{"formula": "Al₄CuNi₃", "sg": "P4/mmm", "xc": "DFT (LDA)", "N(E) within ~0.2 eV of EF [states/eV per atom]": 0.301}